First-principles data

Zn$_3$PbS$_4$ (P3m1, #156) | r²SCAN | electron effective mass m*: 0.70 m_e
Ga$_4$B$_3$P$_7$ (Cm, #8), uniaxial strain ∥ [001]: +3% | PBE | electron effective mass m*: 0.33 m_e
LiBiO3 (R-3) | optB88-vdW | electron effective mass m*: 0.30 m_e
AlLuLaScO$_6$ (R3, #146), cell parameters taken from ScLaBiAlO$_6$ | r²SCAN (remark: doubtful) | electron effective mass m*: 2.00 m_e
YInN2 (R-3m) | PBE | electron effective mass m*: 0.17 m_e
scandium orthoaluminate (R$\bar{3}$c, #167), under 5 GPa | r²SCAN | electron effective mass m*: 2.24 m_e
mercury monochloride (I4/mmm, #139) | LDA (VWN) | electron effective mass m*: 0.57 m_e
anhydrous calcium sulfate (F$\bar{4}$3m, #216), +2% axial strain along [111] at fixed cross-section | PBEsol+D3(BJ) | electron effective mass m*: 0.52 m_e
tin(IV) oxide (P6$_2$22, #180) | PBE+D3 | electron effective mass m*: 0.35 m_e; vs observed: SnO2 (P42/mnm): electron mass = 0.3 m_e (density-of-states)
NbCu$_2$KSe$_4$ (Ama2, #40), ε$_{biax}$ = -0.8% in the (001) plane | r²SCAN (remark: doubtful) | electron effective mass m*: 1.48 m_e
B1 rubidium fluoride, ε$_{biax}$ = -1% in the (110) plane | RPBE+D3 | electron effective mass m*: 0.51 m_e
HfO2 (Pca21), +1.6% uniaxial strain along [010], other dimensions held | rev-vdW-DF2 | electron effective mass m*: 1.83 m_e
cubic CaTiO3 (Pm-3m) | PBE | electron effective mass m*: 0.55 m_e
Pb$_4$MgSe$_3$Te$_2$ (Cm, #8) | LDA (remark: doubtful) | electron effective mass m*: 0.20 m_e
TlLuTe$_2$ (I4/mcm, #140) | PBEsol | electron effective mass m*: 0.25 m_e
paraelectric lithium metaniobate | PBEsol (remark: doubtful) | electron effective mass m*: 0.57 m_e